[transition-state theory on r²SCAN+rVV10] single indium adatom at a close-packed step of Pt(100) (remark: this method missed its lab check on barriers; the program warned about an electronic state): jump rate per path over the step edge to the lower terrace at 25 °C = 5.2 s⁻¹, jump rate per path over the step edge to the lower terrace at 100 °C = 1200 s⁻¹, jump rate per path over the step edge to the lower terrace at 250 °C = 640000 s⁻¹, jump rate per path over the step edge to the lower terrace at 400 °C = 2e+07 s⁻¹
[transition-state theory on PBEsol] a single Cu adatom at a close-packed step of Pd(100) (remark: the same calculation in r2SCAN+rVV10 missed its lab check on barriers): jump rate per path over the step edge to the lower terrace at 25 °C = 0.00030 s⁻¹, jump rate per path over the step edge to the lower terrace at 100 °C = 0.52 s⁻¹, jump rate per path over the step edge to the lower terrace at 250 °C = 2600 s⁻¹, jump rate per path over the step edge to the lower terrace at 400 °C = 290000 s⁻¹
[transition-state theory on PBEsol] a single Co adatom at a close-packed step of Rh(100) (remark: the same calculation in r2SCAN+rVV10 missed its lab check on barriers): jump rate per path over the step edge to the lower terrace at 25 °C = 2.3e-09 s⁻¹, jump rate per path over the step edge to the lower terrace at 100 °C = 4.2e-05 s⁻¹, jump rate per path over the step edge to the lower terrace at 250 °C = 3.0 s⁻¹, jump rate per path over the step edge to the lower terrace at 400 °C = 1500 s⁻¹
[transition-state theory on PBEsol with r²SCAN+rVV10's prefactor] individual Mn adatom at the Re(0001) B-step with triangular microfacets (remark: the same calculation in r2SCAN+rVV10 missed its lab check on barriers): jump rate per path over the step edge to the lower terrace at 25 °C = 56000 s⁻¹, jump rate per path over the step edge to the lower terrace at 100 °C = 1.7e+06 s⁻¹, jump rate per path over the step edge to the lower terrace at 250 °C = 8.2e+07 s⁻¹, jump rate per path over the step edge to the lower terrace at 400 °C = 7.1e+08 s⁻¹
[transition-state theory on RPBE with PBEsol's prefactor] a single Bi adatom at an A step (with a square microfacet) of Ti(0001) (remark: the same calculation in r2SCAN+rVV10 missed its lab check on barriers): jump rate per path over the step edge to the lower terrace at 25 °C = 0.0029 s⁻¹, jump rate per path over the step edge to the lower terrace at 100 °C = 2.7 s⁻¹, jump rate per path over the step edge to the lower terrace at 250 °C = 6500 s⁻¹, jump rate per path over the step edge to the lower terrace at 400 °C = 490000 s⁻¹
[transition-state theory on RPBE with r²SCAN+rVV10's prefactor] single indium adatom at a close-packed step of W(110) (remark: the same calculation in r2SCAN+rVV10 missed its lab check on barriers): jump rate per path over the step edge to the lower terrace at 25 °C = 3.4e+06 s⁻¹, jump rate per path over the step edge to the lower terrace at 100 °C = 5e+07 s⁻¹, jump rate per path over the step edge to the lower terrace at 250 °C = 1.1e+09 s⁻¹, jump rate per path over the step edge to the lower terrace at 400 °C = 6.1e+09 s⁻¹
[transition-state theory on r²SCAN+rVV10] a single Zn adatom at a B step (with a triangular microfacet) of Zn(0001) (remark: this method missed its lab check on barriers; only a scale, as the barrier is under 3 kT): jump rate per path over the step edge to the lower terrace at 25 °C = 7.8e+11 s⁻¹, jump rate per path over the step edge to the lower terrace at 100 °C = 7.8e+11 s⁻¹, jump rate per path over the step edge to the lower terrace at 250 °C = 7.9e+11 s⁻¹, jump rate per path over the step edge to the lower terrace at 400 °C = 8e+11 s⁻¹
[transition-state theory on r²SCAN+rVV10] individual Ag adatom at the Au(111) B-step with triangular microfacets (remark: this method missed its lab check on barriers): jump rate per path over the step edge to the lower terrace at 25 °C = 4.5e+06 s⁻¹, jump rate per path over the step edge to the lower terrace at 100 °C = 5.9e+07 s⁻¹, jump rate per path over the step edge to the lower terrace at 250 °C = 1.1e+09 s⁻¹, jump rate per path over the step edge to the lower terrace at 400 °C = 5.6e+09 s⁻¹
[transition-state theory on PBEsol with r²SCAN+rVV10's prefactor] individual Sn adatom at the Ag(111) B-step with triangular microfacets (remark: the same calculation in r2SCAN+rVV10 missed its lab check on barriers; the adatom is metastable, as it's lower once it enters or rearranges the surface): jump rate per path over the step edge to the lower terrace at 25 °C = 250 s⁻¹, jump rate per path over the step edge to the lower terrace at 100 °C = 22000 s⁻¹, jump rate per path over the step edge to the lower terrace at 250 °C = 3.6e+06 s⁻¹, jump rate per path over the step edge to the lower terrace at 400 °C = 6.1e+07 s⁻¹
[transition-state theory on r²SCAN+rVV10 with PBEsol's prefactor] single indium adatom at an A-type step, with its square microfacet, on Hf(0001) (remark: this method missed its lab check on barriers; the slab's magnetism may be an artefact): jump rate per path over the step edge to the lower terrace at 25 °C = 0.042 s⁻¹, jump rate per path over the step edge to the lower terrace at 100 °C = 23 s⁻¹, jump rate per path over the step edge to the lower terrace at 250 °C = 31000 s⁻¹, jump rate per path over the step edge to the lower terrace at 400 °C = 1.7e+06 s⁻¹
[transition-state theory on r²SCAN+rVV10 with PBEsol's prefactor] a single Ru adatom at an A step (with a square microfacet), with Ni in every third site of its edge, of Ru(0001) (remark: this method missed its lab check on barriers; the program warned about an electronic state; functionals disagree on its spin; the slab's magnetism may be an artefact; the added element's arrangement is assumed): jump rate per path over the step edge to the lower terrace at 25 °C = 0.0035 s⁻¹, jump rate per path over the step edge to the lower terrace at 100 °C = 3.5 s⁻¹, jump rate per path over the step edge to the lower terrace at 250 °C = 9300 s⁻¹, jump rate per path over the step edge to the lower terrace at 400 °C = 730000 s⁻¹
[transition-state theory on PBEsol with r²SCAN+rVV10's prefactor] individual Mo adatom at the Ir(111) B-step with triangular microfacets (remark: the same calculation in r2SCAN+rVV10 missed its lab check on barriers; the adatom is metastable, as it's lower once it enters or rearranges the surface): jump rate per path over the step edge to the lower terrace at 25 °C = 23 s⁻¹, jump rate per path over the step edge to the lower terrace at 100 °C = 4200 s⁻¹, jump rate per path over the step edge to the lower terrace at 250 °C = 1.5e+06 s⁻¹, jump rate per path over the step edge to the lower terrace at 400 °C = 4e+07 s⁻¹